Calculated properties

According to HSE06 on r2SCAN geometries, the metal atom (of those within 4 Å) whose 1s level changes most at an O vacancy (charge +2) in amorphous InGaZnO4 quenched at 270 K/ps (remark: such values missed their lab check; a learned potential made the glass; some sites include a lasting rearrangement of the glass) has a ⁶⁷Zn nuclear quadrupole coupling constant C_Q (mean absolute value, 12 sites with Zn in that position) of 39.9 MHz, a minimum magnitude of the ⁶⁷Zn quadrupolar coupling constant C_Q over 12 sites where that atom is Zn of 15.4 MHz, a max abs(C_Q) of ⁶⁷Zn over 12 sites where the atom is Zn of 60.0 MHz, a variability (1 SD) in the magnitude of the ⁶⁷Zn QCC (C_Q) across 12 Zn-occupied sites of 14.6 MHz and a size of the quadrupole coupling C_Q of ⁶⁷Zn, mean over the 7 sites where it's bonded to 4 O of 30.2 MHz. At the PBEsol ΔSCF on r2SCAN+rVV10 geometries level, a Cl atom (bonded to Ti of the surface; one of 2 alike) of reacted WCl6 (split into Cl4W (on N and Ti) and 2 × Cl (on Ti)) on bare TiN(100) (coverage 0.86 per nm²) (remark: its lab check passed, but had no case like this; other products may be lower) shows an EB(Cl 2p3/2) (EF = 0, calibrated to one experimental line) of 197.82 eV. At the harmonic transition-state theory on rev-vdW-DF2 level, cleavage of adsorbed cyclo[CH(SiH2)CHCHCHCH] into adsorbed cyclopentadienyl and adsorbed SiH2 on the Si-terminated Mo5Si3(110) surface (remark: this method missed its lab check on barriers) shows a decadic logarithm of the forward rate coefficient in s⁻¹ at 200 °C of 3.5, a decadic logarithm of the forward rate coefficient in s⁻¹ at 300 °C of 5.3, a decadic logarithm of the forward rate coefficient in s⁻¹ at 400 °C of 6.6 and a base-10 logarithm of the per-site reverse rate constant in s⁻¹ at 300 °C and unit coverages of 8.7. At the ωB97X-D3(BJ) level, the transition state for the gas-phase protolysis reaction Ta(NH2)2I3 + NH3 → Ta(NH2)3I2 + HI (singlet PES) shows a r(Ta–I) for the bond being broken of 4.24 angstrom, a Mayer bond order for the Ta-I bond being cleaved of 0.07, a r(H–N) for the bond being broken of 1.55 angstrom, a Mayer bond order for the H-N bond being cleaved of 0.21, a Ta···N separation in the nascent bond of 2.08 angstrom and a Mayer bond order (MBO) of the Ta–N bond being formed of 0.91. According to PBEsol on r2SCAN+rVV10 geometries, an MFM capacitor at V = 0 (film: Pca21 HfO2 (111), both electrodes: Ru (0001)) (6 cation planes thick, hcp Ru strained to fit the film, abrupt single-domain model, polarization counted from cubic fluorite, with 1/2 O removed and 1/2 N added for each outermost cation at its top interface, polarized toward the top interface) (remark: not checked against measurements) has a ΔΦBn (top interface, vs. stoichiometric interface) of -0.34 eV. At the r2SCAN+rVV10 level, ML NbOBr2 (structure type: NbOI2) (at +2% strain along the halogen-bridged axis with the other axis held, uniform polarization reversal at fixed lattice) (remark: not checked against measurements) shows a polarization switching barrier of 15.05 meV per 8-atom cell. According to ωB97X-D3(BJ), the product complex of the vapor-phase ligand redistribution Nb(CH3)2Cl3 + Al(CH3)3 → Nb(CH3)3Cl2 + Al(CH3)2Cl (spin singlet) has a S − S(separated reactants) at 298 K and 1 bar of -192.0 J/(mol K), a r(Cl–Al) for the extra bond linking the two reactants of 2.30 angstrom, a Mayer bond order (MBO) of the additional Cl–Al bond linking the reactants of 0.58 and a net Hirshfeld charge on the first reactant moiety of 0.09 e. At the HSE06 on r2SCAN+rVV10 geometries level, polar orthorhombic (Pca21) Hf0.75Zr0.25O2 with Mg on 3.12% of the cation sites and compensating vacancies on 1.56% of the O sites (stress-free, one quasi-random Hf23Zr8MgO63 cell, uniform polarization reversal through the tetragonal structure) shows a calculated bandgap (at the transition state) of 5.6 eV. At the optB88-vdW on rev-vdW-DF2 geometries level, an ordered monolayer of the phosphonic acid C6H7O3P (R-PO(OH)2 → RPO3H* + ½ H2, R = phenyl) on bare Ni(111) (3.21 molecules per nm², 1 per cell) (remark: not checked against measurements; noisy by about 0.05 eV) shows a work function of the bare surface of 5.39 eV. According to RPBE//r2SCAN+rVV10, the ligand transfer F* + SiCl2(CH3)2 → Cl* + SiFCl(CH3)2, which hands Cl to a top Sc atom (originally bonded to 5 F) on fivefold-coordinated site on ScF3(100) (A = 1.62 nm² per surface cell) (remark: not checked against measurements) has a ΔE of the deepest bound state found vs. the separated reactants of -0.46 eV and an energy change from the most tightly bound state found to the separated products of 0.37 eV. According to r2SCAN-D4//ωB97X-D3(BJ), the gas-phase dissociative ionization e⁻ + MoCl(NMe2) → MoCl + NMe2⁺ (rearranged) + 2 e⁻ (remark: not checked against measurements) has a 0 K thermochemical limit for the reaction of 8.89 eV. At the r2SCAN+rVV10 level, a Sn atom (in C6H18N3Sn; bonded to 3 N) of reacted Sn(NMe2)4 (split into C6H18N3Sn (on Ge) and C2H6N (on Ge)) on bare Ge(100), with buckled dimers (p(2×2)) (coverage 0.78 per nm²) (remark: other products may be lower) shows a shortest Sn–N bond of 2.07 angstrom, a Sn-N bond length (max) of 2.41 angstrom and a vertical distance above the highest heavy atom of the adsorbate-free surface of 2.3 angstrom.